Computed values

1. Al3V (space group I4/mmm), V on Al's site, site of multiplicity 2 and symmetry 4/mmm, D022 structure: RPBE + dilute-defect thermodynamics (remark: not checked against measurements) E_f^eff (300 °C, stoichiometric) 1.17 eV, apparent activation energy of defect formation at 300 °C for a 0.2 at.% Al excess 2.73 eV, apparent activation energy of defect formation at 300 °C for a 0.2 at.% V excess 0.00 eV
2. neutral H atom interacting with a neutral Ag atom in vacuum, lowest electronic state found, relative to the separate atoms: scalar-relativistic PBE0 (remark: not checked against measurements) pair interaction energy at an interatomic distance of 1.2 Å -0.211 eV, pair interaction energy at an interatomic distance of 1.3 Å -1.274 eV